Computed values

DFT (PBEsol) run on cubic Sc3MgO in Pm-3m, #221 finished: Drude plasma energy (mean over directions) = 2.852 eV, resistivity times mean free path, ρλ (mean over directions) = 20.25 10⁻¹⁶ Ω m², Poisson's ratio (Hill average) = 0.207, longitudinal speed of sound in a polycrystal = 7.361 km/s, transverse speed of sound in a polycrystal = 4.475 km/s, elastic Debye temperature = 566.6 K
DFT (PBEsol) run on cubic AgCu4In in F-43m, #216 finished: Drude plasma energy (mean over directions) = 6.945 eV, resistivity times mean free path, ρλ (mean over directions) = 9.201 10⁻¹⁶ Ω m², Poisson's ratio (Hill average) = 0.349, longitudinal speed of sound in a polycrystal = 4.444 km/s, transverse speed of sound in a polycrystal = 2.141 km/s, elastic Debye temperature = 298.4 K
DFT (r2SCAN) run on cubic SrCa3Ag in Pm-3m, #221 finished: Drude plasma energy (mean over directions) = 3.423 eV, resistivity times mean free path, ρλ (mean over directions) = 20.83 10⁻¹⁶ Ω m²
DFT (r2SCAN) run on MgTi2Pd3 in P4/mmm, on the lattice of MgSc2Pd3 (remark: doubtful) finished: Drude plasma energy (mean over directions) = 4.550 eV, Drude plasma energy (in the basal plane) = 4.630 eV, Drude plasma energy (along c) = 4.386 eV, resistivity times mean free path, ρλ (mean over directions) = 10.45 10⁻¹⁶ Ω m², resistivity times mean free path, ρλ (in the basal plane) = 10.01 10⁻¹⁶ Ω m², resistivity times mean free path, ρλ (along c) = 11.44 10⁻¹⁶ Ω m²
DFT (PBEsol) run on LaTiC in Pmmn, on the lattice of LaScC (remark: doubtful) finished: Drude plasma energy (mean over directions) = 2.841 eV
DFT (r2SCAN) run on tetragonal LaInN in P4/nmm, #129 finished: Drude plasma energy (mean over directions) = 4.129 eV, Drude plasma energy (in the basal plane) = 5.013 eV, Drude plasma energy (along c) = 0.946 eV, resistivity times mean free path, ρλ (mean over directions) = 17.25 10⁻¹⁶ Ω m², resistivity times mean free path, ρλ (in the basal plane) = 12.12 10⁻¹⁶ Ω m², resistivity times mean free path, ρλ (along c) = 112.9 10⁻¹⁶ Ω m²
DFT (PBEsol) run on orthorhombic TaV2W3 in Amm2, #38, fixed TaNb2W3 cell (remark: doubtful) finished: Drude plasma energy (mean over directions) = 5.793 eV
DFT (r2SCAN) run on orthorhombic Ca3In2Ge in Cmmm, #65 finished: Drude plasma energy (mean over directions) = 3.784 eV, resistivity times mean free path, ρλ (mean over directions) = 29.58 10⁻¹⁶ Ω m²
DFT (r2SCAN) run on orthorhombic BaLi3 in Pmmm, #47, fixed BaMg3 cell finished: Drude plasma energy (mean over directions) = 3.763 eV, resistivity times mean free path, ρλ (mean over directions) = 16.42 10⁻¹⁶ Ω m²
DFT (LDA) run on monoclinic AgAl5 in C2/m, #12 (remark: doubtful) finished: Drude plasma energy (mean over directions) = 9.304 eV, resistivity times mean free path, ρλ (mean over directions) = 6.950 10⁻¹⁶ Ω m²
DFT (r2SCAN) run on tetragonal ZnLaSn in I4/mmm, #139 finished: Drude plasma energy (mean over directions) = 2.868 eV, Drude plasma energy (in the basal plane) = 3.079 eV, Drude plasma energy (along c) = 2.391 eV, resistivity times mean free path, ρλ (mean over directions) = 26.31 10⁻¹⁶ Ω m², resistivity times mean free path, ρλ (in the basal plane) = 24.65 10⁻¹⁶ Ω m², resistivity times mean free path, ρλ (along c) = 30.41 10⁻¹⁶ Ω m²
DFT (PBEsol) run on tetragonal Au2Cu in I4/mcm, #140 finished: Drude plasma energy (mean over directions) = 7.631 eV, Drude plasma energy (in the basal plane) = 7.553 eV, Drude plasma energy (along c) = 7.784 eV, resistivity times mean free path, ρλ (mean over directions) = 8.792 10⁻¹⁶ Ω m², resistivity times mean free path, ρλ (in the basal plane) = 8.950 10⁻¹⁶ Ω m², resistivity times mean free path, ρλ (along c) = 8.493 10⁻¹⁶ Ω m²